DFT results

DFT-HSE06 predicts that bixbyite diindium trioxide (110) (outermost layer InO2, subsurface In2O2, from the bulk band edges) has an ionisation energy of 6.97 eV. Measurements on In2O3 (Ia-3) find an ionisation energy of 8.15 eV.
DFT-r2SCAN predicts that ordered CuBSe0.5S1.5 (11-1) (C2, No. 5) (outermost layer S, subsurface CuB, from the bulk band edges) has an ionisation energy of 5.16 eV.
DFT-r2SCAN predicts that alpha-YPS (001) (outermost layer O, subsurface O, O and Si, from the bulk band edges) has an ionisation energy of 7.25 eV.
DFT-r2SCAN predicts that the (101) surface of KSmF4 (Pnma) (ending in F over half a plane of F, K, half a plane of F and Sm, from the bulk band edges) (remark: 4f levels left out) has an ionisation energy of 8.22 eV.